Relaxed structures from a DFT study of Bi on Ga's site in Ga2O3 (C2/m)

They can include metastable forms and reference structures, such as a clean host or a free molecule. Learned potentials proposed many of the starting structures, and made any amorphous part.

A periodic cell (BiGa67O102), relaxed in HSE06:
170
Lattice="-3.3507 -4.5598 -11.2842 -1.3888 -12.1593 5.641 -10.8679 6.0797 -5.6454" pbc="T T T"
Ga -13.513 1.516 -15.261
O -13.045 -4.571 -13.501
O -13.071 -1.52 -13.493
O -13.038 1.532 -13.489
Ga -10.179 -3.059 -12.951
Ga -10.177 -0.023 -12.951
O -9.179 -4.573 -12.673
O -9.195 -1.543 -12.654
Ga -13.4 -6.088 -12.342
Ga -13.396 -3.049 -12.346
Ga -13.39 0.007 -12.334
O -11.503 -6.098 -11.658
O -11.527 -3.037 -11.663
O -11.52 -0.008 -11.651
O -5.379 -4.562 -11.648
O -7.424 -6.079 -10.954
O -13.562 -7.605 -10.936
O -13.571 -4.56 -10.944
O -7.439 -3.055 -10.916
O -13.576 -1.519 -10.933
Ga -11.701 -10.671 -10.265
Ga -11.7 -4.535 -10.271
Ga -11.675 -7.602 -10.244
Ga -5.542 -6.08 -10.227
Ga -5.529 -3.039 -10.244
Ga -11.693 -1.509 -10.244
Ga -11.7 1.523 -10.228
O -9.802 -4.515 -9.977
O -3.631 -6.084 -9.91
O -9.784 -1.506 -9.92
O -9.792 1.513 -9.913
O -9.738 -7.601 -9.789
Ga -8.788 -9.194 -9.708
Ga -8.789 -6.01 -9.713
Ga -8.79 -3.019 -9.626
Ga -8.79 0.005 -9.626
O -12.041 -12.179 -9.082
O -12.069 -9.154 -9.14
O -5.9 -7.599 -9.05
O -12.071 -6.049 -9.141
O -5.84 -4.548 -9.095
O -12.041 -3.025 -9.089
O -5.882 -1.525 -9.082
O -12.044 0.006 -9.082
O -12.015 3.053 -9.071
O -8.192 -9.445 -8.003
O -8.194 -5.758 -8.007
O -8.34 -2.955 -7.855
O -8.324 0.031 -7.854
O -8.342 -12.247 -7.847
Ga -11.726 -9.192 -7.351
Ga -11.727 -6.011 -7.352
Ga -5.432 -13.684 -7.303
Ga -5.44 -10.655 -7.309
Ga -5.347 -7.6 -7.291
Ga -5.446 -4.552 -7.311
Ga -11.575 -3.021 -7.315
Ga -5.445 -1.516 -7.307
Ga -11.576 0.012 -7.312
Ga -11.566 3.045 -7.297
O -10.916 -7.601 -7.083
O -4.44 -12.169 -7.02
O -10.606 -10.636 -7.039
O -4.424 -9.149 -7.025
O -4.421 -6.05 -7.024
O -10.609 -4.565 -7.046
O -4.453 -3.031 -7.015
O -10.588 -1.503 -7.024
O -10.582 1.524 -7.017
O -10.573 4.56 -7.022
Bi -8.712 -7.602 -6.849
Ga -8.67 -13.732 -6.674
Ga -8.669 -10.753 -6.679
Ga -8.673 -4.45 -6.687
Ga -2.565 -3.039 -6.668
Ga -8.677 -1.468 -6.687
Ga -8.671 1.533 -6.685
O -6.767 -13.7 -5.999
O -6.753 -10.687 -5.992
O -12.959 -9.154 -5.972
O -12.959 -6.039 -5.972
O -6.759 -4.519 -5.998
O -6.778 -1.5 -6.006
O -6.778 1.521 -6
O -6.605 -7.604 -5.914
O -8.832 -12.202 -5.278
O -2.715 -4.565 -5.277
O -8.834 -3.001 -5.289
O -2.705 -1.516 -5.271
O -8.835 0.011 -5.285
O -8.83 3.034 -5.284
O -8.799 -9.297 -5.205
O -8.801 -5.905 -5.207
Ga -6.915 -12.173 -4.592
Ga -6.908 -9.149 -4.561
Ga -13.059 -7.596 -4.595
Ga -6.916 -6.058 -4.563
Ga -6.928 -3.029 -4.607
Ga -6.942 0 -4.599
Ga -6.949 3.028 -4.595
O -5.006 -15.198 -4.269
O -5.003 -12.175 -4.258
O -11.119 -7.596 -4.307
O -11.176 -4.545 -4.272
O -5.022 -3.03 -4.261
O -11.154 -1.522 -4.283
O -5.035 -0.001 -4.265
O -11.155 1.524 -4.272
O -5.005 -9.14 -4.239
O -5.016 -6.074 -4.241
Ga -4.012 -13.688 -3.968
Ga -4.017 -10.657 -3.97
Ga -10.177 -9.142 -3.967
Ga -4.037 -7.604 -3.981
Ga -10.177 -6.05 -3.965
Ga -4.041 -4.552 -3.976
Ga -10.172 -3.037 -3.986
Ga -4.039 -1.513 -3.978
Ga -10.177 -0.001 -3.983
Ga -10.162 3.038 -3.984
O -7.241 -10.668 -3.417
O -7.297 -7.603 -3.433
O -7.244 -4.531 -3.425
O -7.281 -1.521 -3.446
O -7.294 1.51 -3.438
O -3.561 -13.68 -2.188
O -3.566 -10.65 -2.19
O -9.719 -9.116 -2.2
O -3.578 -7.604 -2.204
O -9.711 -6.073 -2.199
O -3.566 -4.554 -2.21
O -9.704 -3.045 -2.216
O -3.565 -1.528 -2.213
O -3.577 1.494 -2.205
Ga -6.826 -7.595 -1.661
Ga -6.81 -4.552 -1.657
Ga -6.823 -1.527 -1.677
Ga -6.818 -10.639 -1.643
O -5.839 -12.164 -1.357
O -5.836 -9.114 -1.369
O -5.828 -6.078 -1.383
O -11.959 -4.561 -1.379
O -5.828 -3.034 -1.327
Ga -10.058 -7.597 -1.053
Ga -3.913 -6.084 -1.061
Ga -3.906 -3.042 -1.059
Ga -3.911 -0.016 -1.056
Ga -3.95 -12.16 -1.022
Ga -3.927 -9.118 -1.042
Ga -10.05 -4.554 -1.047
O -2.043 -9.109 -0.362
O -8.175 -7.609 -0.374
O -2.04 -6.076 -0.367
O -8.151 -4.55 -0.367
O -2.03 -3.038 -0.344
O -10.226 -6.094 0.346
O -4.077 -4.56 0.331
O -4.11 -10.62 0.373
O -4.092 -7.594 0.368
Ga -2.198 -7.604 1.039
Ga -2.221 -10.631 1.06
Ga -2.199 -4.562 1.058
O -6.452 -6.128 1.314
O -6.435 -9.131 1.371
Ga -5.443 -10.641 1.669
Ga -5.434 -7.621 1.664
O -2.532 -12.165 2.212
O -2.55 -9.116 2.21
O -2.495 -6.093 2.192
Ga -2.079 -12.158 3.984

A periodic cell (BiGa67O102, charge +1, net moment 1 μB), relaxed in HSE06:
170
Lattice="-3.3507 -4.5598 -11.2842 -1.3888 -12.1593 5.641 -10.8679 6.0797 -5.6454" pbc="T T T"
Ga -13.519 1.518 -15.261
O -13.047 -4.568 -13.498
O -13.073 -1.518 -13.493
O -13.04 1.533 -13.492
Ga -10.173 -3.055 -12.95
Ga -10.172 -0.023 -12.951
O -9.181 -4.572 -12.665
O -9.185 -1.538 -12.656
Ga -13.404 -6.082 -12.339
Ga -13.388 -3.046 -12.344
Ga -13.383 0.009 -12.336
O -11.506 -6.094 -11.651
O -11.518 -3.038 -11.657
O -11.513 -0.002 -11.651
O -5.385 -4.564 -11.647
O -7.429 -6.082 -10.953
O -13.571 -7.604 -10.931
O -13.567 -4.562 -10.939
O -7.439 -3.051 -10.924
O -13.566 -1.518 -10.933
Ga -11.698 -10.664 -10.26
Ga -11.696 -4.538 -10.265
Ga -11.69 -7.6 -10.25
Ga -5.546 -6.08 -10.238
Ga -5.544 -3.046 -10.239
Ga -11.686 -1.511 -10.241
Ga -11.695 1.521 -10.231
O -3.639 -6.082 -9.907
O -9.792 -4.523 -9.95
O -9.778 -1.507 -9.919
O -9.782 1.517 -9.92
O -9.757 -7.601 -9.814
Ga -8.8 -9.171 -9.728
Ga -8.801 -6.031 -9.731
Ga -8.785 -3.018 -9.633
Ga -8.788 0.005 -9.62
O -12.031 -12.172 -9.081
O -12.052 -9.142 -9.123
O -5.911 -7.599 -9.063
O -12.055 -6.058 -9.124
O -5.882 -4.56 -9.086
O -12.034 -3.029 -9.086
O -5.895 -1.528 -9.081
O -12.035 0.005 -9.082
O -12.009 3.049 -9.076
O -8.256 -9.334 -7.962
O -8.259 -5.866 -7.964
O -8.332 -12.22 -7.855
O -8.332 -2.979 -7.857
O -8.32 0.027 -7.852
Ga -5.436 -13.681 -7.305
Ga -5.438 -10.65 -7.308
Ga -11.696 -9.19 -7.343
Ga -5.329 -7.598 -7.324
Ga -11.698 -6.011 -7.344
Ga -5.444 -4.554 -7.309
Ga -11.574 -3.019 -7.311
Ga -5.448 -1.518 -7.306
Ga -11.571 0.011 -7.309
Ga -11.565 3.045 -7.299
O -10.814 -7.6 -7.072
O -4.447 -12.164 -7.017
O -10.59 -10.637 -7.033
O -4.424 -9.145 -7.018
O -4.422 -6.052 -7.018
O -10.596 -4.561 -7.035
O -4.458 -3.035 -7.013
O -10.582 -1.506 -7.02
O -10.578 1.526 -7.018
O -10.573 4.562 -7.025
Bi -8.693 -7.6 -6.78
Ga -8.663 -13.728 -6.688
Ga -8.674 -10.76 -6.673
Ga -8.682 -4.44 -6.677
Ga -2.561 -3.038 -6.678
Ga -8.673 -1.472 -6.69
Ga -8.669 1.532 -6.681
O -6.774 -13.689 -6.002
O -6.774 -10.655 -6
O -12.941 -9.137 -5.986
O -6.649 -7.6 -5.972
O -12.944 -6.057 -5.986
O -6.78 -4.548 -6.003
O -6.784 -1.512 -6.005
O -6.781 1.521 -5.999
O -8.832 -12.184 -5.278
O -2.704 -4.56 -5.281
O -8.838 -3.015 -5.282
O -2.707 -1.518 -5.276
O -8.835 0.009 -5.283
O -8.829 3.04 -5.282
O -8.818 -9.223 -5.228
O -8.821 -5.975 -5.229
Ga -6.924 -12.18 -4.59
Ga -13.074 -7.595 -4.594
Ga -6.9 -6.045 -4.551
Ga -6.934 -3.023 -4.601
Ga -6.946 0.004 -4.595
Ga -6.946 3.031 -4.593
Ga -6.894 -9.16 -4.547
O -5.023 -15.202 -4.267
O -5.017 -12.168 -4.264
O -5.003 -9.134 -4.258
O -11.131 -7.594 -4.314
O -5.01 -6.079 -4.26
O -11.172 -4.543 -4.278
O -5.03 -3.04 -4.266
O -11.162 -1.513 -4.276
O -5.038 -0.004 -4.27
O -11.16 1.526 -4.268
Ga -4.032 -13.688 -3.972
Ga -4.017 -10.657 -3.974
Ga -4.022 -7.605 -3.982
Ga -4.033 -4.554 -3.983
Ga -10.18 -3.029 -3.977
Ga -4.047 -1.519 -3.985
Ga -10.175 0.004 -3.981
Ga -10.163 3.04 -3.986
Ga -10.2 -9.132 -3.948
Ga -10.203 -6.054 -3.946
O -7.278 -7.601 -3.452
O -7.266 -10.664 -3.424
O -7.268 -4.536 -3.43
O -7.286 -1.52 -3.443
O -7.292 1.515 -3.436
O -3.57 -13.68 -2.196
O -3.569 -10.65 -2.197
O -9.71 -9.112 -2.197
O -3.577 -7.605 -2.207
O -9.706 -6.073 -2.196
O -3.57 -4.56 -2.215
O -9.709 -3.042 -2.21
O -3.569 -1.529 -2.219
O -3.574 1.496 -2.213
Ga -6.828 -7.597 -1.664
Ga -6.82 -4.552 -1.658
Ga -6.827 -1.525 -1.675
Ga -6.826 -10.642 -1.645
O -5.844 -12.164 -1.367
O -5.838 -9.117 -1.384
O -5.834 -6.077 -1.389
O -11.963 -4.559 -1.38
O -5.834 -3.037 -1.337
Ga -3.916 -6.086 -1.065
Ga -3.909 -3.044 -1.071
Ga -3.914 -0.015 -1.064
Ga -3.95 -12.161 -1.033
Ga -3.927 -9.121 -1.047
Ga -10.059 -7.595 -1.04
Ga -10.057 -4.552 -1.042
O -2.042 -9.114 -0.363
O -8.171 -7.603 -0.372
O -2.04 -6.075 -0.364
O -8.157 -4.552 -0.362
O -2.035 -3.039 -0.352
O -4.082 -4.561 0.33
O -4.105 -10.63 0.364
O -4.093 -7.596 0.358
O -10.226 -6.088 0.352
Ga -2.204 -7.598 1.043
Ga -2.199 -4.563 1.046
Ga -2.221 -10.628 1.055
O -6.441 -6.119 1.334
O -6.429 -9.133 1.366
Ga -5.441 -10.647 1.66
Ga -5.432 -7.624 1.652
O -2.529 -12.16 2.207
O -2.552 -9.113 2.207
O -2.533 -6.081 2.2
Ga -2.084 -12.157 3.984

A periodic cell (BiGa67O102, charge +2), relaxed in HSE06:
170
Lattice="-3.3507 -4.5598 -11.2842 -1.3888 -12.1593 5.641 -10.8679 6.0797 -5.6454" pbc="T T T"
Ga -13.523 1.517 -15.262
O -13.049 -4.564 -13.493
O -13.073 -1.517 -13.493
O -13.043 1.531 -13.493
Ga -10.166 -3.052 -12.948
Ga -10.165 -0.023 -12.95
O -9.181 -4.572 -12.654
O -9.172 -1.534 -12.658
Ga -13.407 -6.077 -12.336
Ga -13.379 -3.044 -12.34
Ga -13.376 0.009 -12.337
O -11.507 -3.04 -11.65
O -11.503 0.003 -11.652
O -11.508 -6.089 -11.642
O -5.389 -4.569 -11.646
O -7.433 -6.087 -10.95
O -13.578 -7.602 -10.924
O -13.56 -4.564 -10.933
O -7.435 -3.049 -10.93
O -13.553 -1.518 -10.934
Ga -11.69 -10.657 -10.253
Ga -11.7 -7.598 -10.254
Ga -11.686 -4.543 -10.257
Ga -5.546 -6.082 -10.25
Ga -5.554 -3.055 -10.234
Ga -11.675 -1.515 -10.239
Ga -11.688 1.517 -10.234
O -3.644 -6.083 -9.905
O -9.776 -4.536 -9.915
O -9.767 -1.509 -9.917
O -9.768 1.518 -9.929
O -9.773 -7.601 -9.845
Ga -8.805 -9.148 -9.733
Ga -8.805 -6.055 -9.736
Ga -8.775 -3.02 -9.638
Ga -8.782 0.003 -9.615
O -12.018 -12.164 -9.08
O -12.032 -9.13 -9.105
O -5.921 -7.602 -9.08
O -12.036 -6.069 -9.104
O -5.913 -4.575 -9.078
O -12.023 -3.035 -9.082
O -5.904 -1.534 -9.078
O -12.022 0.003 -9.081
O -12 3.044 -9.082
O -8.316 -12.203 -7.863
O -8.327 -9.207 -7.909
O -8.33 -5.992 -7.91
O -8.319 -2.997 -7.859
O -8.313 0.026 -7.849
Ga -5.315 -7.599 -7.362
Ga -5.437 -13.678 -7.306
Ga -5.437 -10.643 -7.309
Ga -11.662 -9.19 -7.334
Ga -11.666 -6.01 -7.333
Ga -5.445 -4.56 -7.308
Ga -11.57 -3.017 -7.308
Ga -5.45 -1.524 -7.303
Ga -11.563 0.011 -7.306
Ga -11.563 3.045 -7.301
O -10.697 -7.599 -7.061
O -4.453 -12.157 -7.011
O -10.569 -10.639 -7.026
O -4.427 -9.138 -7.008
O -4.426 -6.058 -7.009
O -10.579 -4.558 -7.025
O -4.463 -3.044 -7.01
O -10.572 -1.508 -7.017
O -10.57 1.529 -7.02
O -10.569 4.564 -7.03
Ga -8.654 -13.729 -6.699
Ga -8.671 -10.768 -6.679
Bi -8.684 -7.599 -6.695
Ga -8.682 -4.431 -6.677
Ga -2.557 -3.038 -6.687
Ga -8.667 -1.472 -6.691
Ga -8.666 1.531 -6.674
O -6.778 -13.68 -6.004
O -6.796 -10.614 -6.008
O -12.921 -9.122 -6
O -6.707 -7.597 -6.039
O -12.926 -6.075 -5.999
O -6.802 -4.586 -6.008
O -6.788 -1.523 -6.001
O -6.781 1.522 -5.996
O -8.827 -12.166 -5.277
O -8.843 -9.135 -5.252
O -8.847 -6.061 -5.252
O -2.693 -4.555 -5.285
O -8.837 -3.032 -5.275
O -2.709 -1.522 -5.28
O -8.832 0.008 -5.28
O -8.825 3.045 -5.28
Ga -6.933 -12.191 -4.584
Ga -13.091 -7.596 -4.595
Ga -6.941 -3.014 -4.591
Ga -6.948 0.008 -4.588
Ga -6.939 3.034 -4.59
Ga -6.871 -9.176 -4.53
Ga -6.875 -6.031 -4.534
O -5.037 -15.207 -4.267
O -5.03 -12.161 -4.269
O -4.994 -9.129 -4.274
O -11.146 -7.593 -4.323
O -4.999 -6.084 -4.276
O -11.164 -4.542 -4.285
O -5.038 -3.05 -4.27
O -11.165 -1.509 -4.271
O -5.04 -0.006 -4.273
O -11.162 1.527 -4.264
Ga -4.05 -13.687 -3.977
Ga -4.014 -10.659 -3.977
Ga -4.004 -7.606 -3.982
Ga -4.021 -4.553 -3.988
Ga -10.183 -3.023 -3.969
Ga -4.055 -1.524 -3.99
Ga -10.173 0.007 -3.978
Ga -10.162 3.041 -3.986
Ga -10.23 -9.122 -3.924
Ga -10.235 -6.06 -3.923
O -7.253 -7.601 -3.473
O -7.288 -10.66 -3.429
O -7.29 -4.543 -3.432
O -7.291 -1.517 -3.437
O -7.288 1.52 -3.432
O -3.582 -13.682 -2.203
O -3.569 -10.652 -2.202
O -9.697 -9.106 -2.194
O -3.573 -7.607 -2.208
O -9.699 -6.074 -2.193
O -3.571 -4.565 -2.217
O -9.711 -3.039 -2.202
O -3.573 -1.531 -2.224
O -3.569 1.496 -2.22
Ga -6.827 -7.6 -1.668
Ga -6.828 -4.553 -1.655
Ga -6.829 -1.523 -1.669
Ga -6.831 -10.646 -1.644
O -5.848 -12.167 -1.375
O -5.839 -9.121 -1.4
O -5.838 -6.077 -1.395
O -11.965 -4.559 -1.381
O -5.837 -3.04 -1.349
Ga -3.924 -9.125 -1.052
Ga -3.916 -6.089 -1.068
Ga -3.911 -3.046 -1.079
Ga -3.915 -0.015 -1.071
Ga -3.948 -12.164 -1.043
Ga -10.057 -7.593 -1.024
Ga -10.062 -4.55 -1.035
O -2.038 -9.12 -0.363
O -8.164 -7.597 -0.369
O -2.037 -6.076 -0.363
O -8.161 -4.555 -0.355
O -2.036 -3.041 -0.361
O -4.09 -7.599 0.349
O -4.085 -4.562 0.332
O -4.098 -10.639 0.356
O -10.223 -6.083 0.36
Ga -2.206 -7.594 1.046
Ga -2.196 -4.566 1.033
Ga -2.22 -10.625 1.051
O -6.42 -9.132 1.361
O -6.425 -6.106 1.361
Ga -5.425 -7.624 1.643
Ga -5.437 -10.651 1.653
O -2.523 -12.156 2.203
O -2.55 -9.111 2.205
O -2.56 -6.071 2.205
Ga -2.088 -12.157 3.984

A periodic cell (BiGa67O102, charge +2), relaxed in HSE06:
170
Lattice="-3.3507 -4.5598 -11.2842 -1.3888 -12.1593 5.641 -10.8679 6.0797 -5.6454" pbc="T T T"
Ga -13.524 1.517 -15.263
O -13.05 -4.564 -13.494
O -13.074 -1.517 -13.494
O -13.044 1.531 -13.494
Ga -10.166 -0.023 -12.951
Ga -10.167 -3.052 -12.949
O -9.182 -4.572 -12.655
O -9.173 -1.534 -12.659
Ga -13.408 -6.076 -12.337
Ga -13.38 -3.044 -12.341
Ga -13.377 0.009 -12.338
O -11.508 -3.04 -11.651
O -11.504 0.003 -11.653
O -11.509 -6.089 -11.643
O -5.39 -4.568 -11.647
O -7.434 -6.087 -10.951
O -13.578 -7.602 -10.925
O -13.561 -4.564 -10.934
O -7.436 -3.049 -10.931
O -13.554 -1.518 -10.935
Ga -11.691 -10.657 -10.254
Ga -11.701 -7.598 -10.255
Ga -5.547 -6.082 -10.251
Ga -11.687 -4.543 -10.258
Ga -5.555 -3.055 -10.235
Ga -11.676 -1.515 -10.24
Ga -11.689 1.517 -10.235
O -3.645 -6.083 -9.906
O -9.777 -4.536 -9.916
O -9.768 -1.509 -9.918
O -9.769 1.518 -9.93
O -9.774 -7.601 -9.846
Ga -8.806 -9.148 -9.734
Ga -8.806 -6.055 -9.737
Ga -8.776 -3.02 -9.639
Ga -8.783 0.003 -9.616
O -12.019 -12.164 -9.081
O -12.033 -9.13 -9.106
O -5.922 -7.602 -9.081
O -12.037 -6.069 -9.105
O -5.914 -4.575 -9.079
O -12.024 -3.035 -9.083
O -5.905 -1.534 -9.079
O -12.023 0.003 -9.082
O -12.001 3.044 -9.083
O -8.317 -12.203 -7.864
O -8.328 -9.207 -7.91
O -8.331 -5.992 -7.911
O -8.32 -2.996 -7.86
O -8.314 0.026 -7.85
Ga -5.316 -7.599 -7.363
Ga -5.438 -13.678 -7.307
Ga -5.438 -10.643 -7.31
Ga -11.663 -9.19 -7.335
Ga -11.667 -6.01 -7.334
Ga -5.446 -4.56 -7.309
Ga -11.571 -3.017 -7.309
Ga -5.451 -1.524 -7.304
Ga -11.564 0.011 -7.307
Ga -11.564 3.045 -7.302
O -10.698 -7.599 -7.062
O -4.454 -12.157 -7.012
O -10.57 -10.639 -7.027
O -4.428 -9.138 -7.009
O -4.427 -6.058 -7.01
O -10.58 -4.558 -7.026
O -4.464 -3.044 -7.011
O -10.573 -1.508 -7.018
O -10.571 1.529 -7.021
O -10.57 4.564 -7.031
Ga -8.655 -13.729 -6.7
Ga -8.672 -10.768 -6.68
Bi -8.684 -7.599 -6.696
Ga -8.683 -4.431 -6.678
Ga -2.558 -3.038 -6.688
Ga -8.668 -1.472 -6.692
Ga -8.667 1.531 -6.675
O -6.779 -13.68 -6.005
O -6.797 -10.614 -6.009
O -12.922 -9.122 -6.001
O -6.707 -7.597 -6.04
O -12.927 -6.075 -6
O -6.803 -4.586 -6.009
O -6.788 -1.523 -6.003
O -6.782 1.522 -5.997
O -8.828 -12.166 -5.278
O -8.843 -9.135 -5.253
O -8.848 -6.061 -5.253
O -2.694 -4.555 -5.286
O -8.838 -3.032 -5.276
O -2.71 -1.522 -5.281
O -8.833 0.008 -5.281
O -8.826 3.046 -5.281
Ga -6.934 -12.191 -4.585
Ga -13.092 -7.596 -4.596
Ga -6.942 -3.014 -4.592
Ga -6.949 0.008 -4.589
Ga -6.94 3.034 -4.591
Ga -6.872 -9.176 -4.531
Ga -6.876 -6.031 -4.535
O -5.038 -15.207 -4.267
O -5.031 -12.161 -4.27
O -4.995 -9.129 -4.275
O -11.147 -7.593 -4.324
O -5 -6.083 -4.277
O -11.165 -4.542 -4.286
O -5.039 -3.05 -4.271
O -11.165 -1.509 -4.272
O -5.041 -0.006 -4.274
O -11.163 1.527 -4.265
Ga -4.051 -13.687 -3.978
Ga -4.014 -10.659 -3.978
Ga -4.005 -7.606 -3.983
Ga -4.022 -4.553 -3.989
Ga -10.184 -3.023 -3.97
Ga -4.056 -1.524 -3.991
Ga -10.174 0.007 -3.979
Ga -10.163 3.041 -3.987
Ga -10.231 -9.122 -3.925
Ga -10.236 -6.06 -3.924
O -7.254 -7.601 -3.474
O -7.289 -10.66 -3.43
O -7.291 -4.543 -3.433
O -7.292 -1.517 -3.438
O -7.289 1.52 -3.433
O -3.583 -13.681 -2.204
O -3.57 -10.652 -2.203
O -9.698 -9.106 -2.195
O -3.574 -7.607 -2.21
O -9.7 -6.074 -2.194
O -3.572 -4.565 -2.218
O -9.712 -3.039 -2.203
O -3.574 -1.531 -2.225
O -3.57 1.496 -2.221
Ga -6.828 -7.6 -1.669
Ga -6.829 -4.553 -1.656
Ga -6.83 -1.523 -1.67
Ga -6.832 -10.646 -1.645
O -5.849 -12.167 -1.376
O -5.84 -9.121 -1.401
O -5.839 -6.077 -1.396
O -11.966 -4.559 -1.382
O -5.838 -3.04 -1.35
Ga -3.925 -9.125 -1.053
Ga -3.917 -6.089 -1.069
Ga -3.912 -3.046 -1.08
Ga -3.916 -0.015 -1.072
Ga -3.949 -12.164 -1.044
Ga -10.058 -7.593 -1.025
Ga -10.063 -4.55 -1.036
O -2.039 -9.12 -0.364
O -8.164 -7.597 -0.37
O -2.038 -6.075 -0.364
O -8.162 -4.555 -0.356
O -2.037 -3.041 -0.362
O -4.091 -7.599 0.348
O -4.086 -4.561 0.331
O -4.099 -10.639 0.355
O -10.224 -6.083 0.359
Ga -2.207 -7.594 1.045
Ga -2.197 -4.566 1.032
Ga -2.221 -10.625 1.05
O -6.421 -9.132 1.36
O -6.426 -6.106 1.36
Ga -5.426 -7.624 1.642
Ga -5.437 -10.651 1.652
O -2.524 -12.156 2.202
O -2.551 -9.111 2.204
O -2.561 -6.07 2.204
Ga -2.089 -12.157 3.983

A periodic cell (BiGa67O102, charge +1, net moment 1 μB), relaxed in HSE06:
170
Lattice="-3.3507 -4.5598 -11.2842 -1.3888 -12.1593 5.641 -10.8679 6.0797 -5.6454" pbc="T T T"
Ga -13.518 1.517 -15.261
O -13.046 -4.569 -13.498
O -13.071 -1.518 -13.493
O -13.039 1.532 -13.491
Ga -10.172 -3.056 -12.95
Ga -10.171 -0.024 -12.951
O -9.18 -4.573 -12.665
O -9.184 -1.539 -12.656
Ga -13.403 -6.083 -12.339
Ga -13.387 -3.047 -12.344
Ga -13.382 0.009 -12.336
O -11.505 -6.094 -11.65
O -11.517 -3.039 -11.657
O -11.511 -0.003 -11.651
O -5.384 -4.565 -11.646
O -7.428 -6.082 -10.953
O -13.57 -7.604 -10.931
O -13.566 -4.562 -10.939
O -7.438 -3.052 -10.924
O -13.565 -1.519 -10.933
Ga -11.697 -10.665 -10.26
Ga -11.694 -4.539 -10.264
Ga -11.689 -7.601 -10.25
Ga -5.544 -6.081 -10.238
Ga -5.542 -3.047 -10.239
Ga -11.685 -1.512 -10.241
Ga -11.694 1.521 -10.23
O -3.638 -6.083 -9.907
O -9.79 -4.524 -9.95
O -9.777 -1.507 -9.919
O -9.78 1.516 -9.919
O -9.756 -7.602 -9.814
Ga -8.799 -9.172 -9.727
Ga -8.8 -6.032 -9.731
Ga -8.784 -3.019 -9.633
Ga -8.787 0.004 -9.62
O -12.03 -12.173 -9.081
O -12.051 -9.143 -9.123
O -5.91 -7.6 -9.063
O -12.054 -6.059 -9.124
O -5.88 -4.561 -9.085
O -12.033 -3.03 -9.086
O -5.894 -1.529 -9.081
O -12.034 0.005 -9.082
O -12.008 3.049 -9.076
O -8.254 -9.335 -7.962
O -8.258 -5.867 -7.964
O -8.331 -12.221 -7.855
O -8.331 -2.98 -7.857
O -8.319 0.026 -7.852
Ga -5.435 -13.682 -7.305
Ga -5.437 -10.65 -7.308
Ga -11.695 -9.191 -7.343
Ga -5.327 -7.599 -7.324
Ga -11.697 -6.011 -7.343
Ga -5.443 -4.554 -7.309
Ga -11.573 -3.02 -7.311
Ga -5.447 -1.519 -7.306
Ga -11.57 0.011 -7.309
Ga -11.564 3.044 -7.299
O -10.813 -7.6 -7.072
O -4.445 -12.165 -7.017
O -10.589 -10.638 -7.033
O -4.423 -9.145 -7.018
O -4.421 -6.053 -7.018
O -10.595 -4.562 -7.035
O -4.457 -3.036 -7.013
O -10.581 -1.507 -7.02
O -10.577 1.526 -7.017
O -10.572 4.562 -7.025
Bi -8.692 -7.601 -6.78
Ga -8.662 -13.729 -6.687
Ga -8.673 -10.761 -6.673
Ga -8.68 -4.441 -6.677
Ga -2.56 -3.038 -6.678
Ga -8.672 -1.472 -6.69
Ga -8.668 1.531 -6.68
O -6.773 -13.69 -6.002
O -6.773 -10.656 -5.999
O -12.94 -9.138 -5.986
O -6.648 -7.601 -5.971
O -12.943 -6.057 -5.986
O -6.779 -4.548 -6.003
O -6.783 -1.513 -6.005
O -6.78 1.52 -5.999
O -8.83 -12.185 -5.277
O -2.703 -4.56 -5.281
O -8.837 -3.016 -5.282
O -2.706 -1.519 -5.276
O -8.834 0.008 -5.283
O -8.828 3.039 -5.282
O -8.817 -9.224 -5.228
O -8.82 -5.976 -5.229
Ga -6.923 -12.181 -4.59
Ga -13.073 -7.596 -4.594
Ga -6.898 -6.046 -4.551
Ga -6.933 -3.023 -4.601
Ga -6.945 0.003 -4.595
Ga -6.945 3.03 -4.593
Ga -6.892 -9.161 -4.547
O -5.022 -15.203 -4.267
O -5.016 -12.169 -4.264
O -5.001 -9.135 -4.257
O -11.13 -7.594 -4.313
O -5.009 -6.08 -4.26
O -11.171 -4.544 -4.278
O -5.029 -3.041 -4.266
O -11.161 -1.514 -4.276
O -5.037 -0.005 -4.27
O -11.159 1.525 -4.267
Ga -4.031 -13.688 -3.972
Ga -4.016 -10.657 -3.974
Ga -4.021 -7.605 -3.982
Ga -4.032 -4.555 -3.983
Ga -10.179 -3.029 -3.977
Ga -4.046 -1.519 -3.985
Ga -10.174 0.003 -3.981
Ga -10.162 3.04 -3.985
Ga -10.199 -9.133 -3.948
Ga -10.201 -6.054 -3.946
O -7.276 -7.602 -3.452
O -7.265 -10.664 -3.424
O -7.267 -4.537 -3.43
O -7.285 -1.521 -3.443
O -7.291 1.514 -3.435
O -3.569 -13.681 -2.196
O -3.567 -10.651 -2.197
O -9.709 -9.112 -2.197
O -3.576 -7.606 -2.207
O -9.705 -6.074 -2.196
O -3.568 -4.56 -2.214
O -9.708 -3.042 -2.209
O -3.568 -1.53 -2.219
O -3.573 1.495 -2.213
Ga -6.827 -7.598 -1.664
Ga -6.819 -4.553 -1.658
Ga -6.826 -1.526 -1.675
Ga -6.825 -10.642 -1.645
O -5.843 -12.165 -1.367
O -5.837 -9.118 -1.383
O -5.833 -6.077 -1.389
O -11.962 -4.56 -1.379
O -5.833 -3.037 -1.337
Ga -3.915 -6.087 -1.065
Ga -3.908 -3.045 -1.071
Ga -3.913 -0.015 -1.064
Ga -3.949 -12.162 -1.033
Ga -3.926 -9.122 -1.047
Ga -10.058 -7.596 -1.04
Ga -10.056 -4.553 -1.042
O -2.041 -9.115 -0.362
O -8.17 -7.604 -0.372
O -2.039 -6.076 -0.364
O -8.156 -4.552 -0.362
O -2.033 -3.039 -0.352
O -4.081 -4.561 0.33
O -4.104 -10.63 0.365
O -4.092 -7.597 0.358
O -10.225 -6.089 0.353
Ga -2.203 -7.599 1.043
Ga -2.198 -4.564 1.046
Ga -2.22 -10.629 1.056
O -6.44 -6.12 1.334
O -6.428 -9.133 1.366
Ga -5.44 -10.647 1.661
Ga -5.431 -7.625 1.653
O -2.528 -12.161 2.208
O -2.551 -9.114 2.207
O -2.532 -6.081 2.2
Ga -2.083 -12.158 3.985
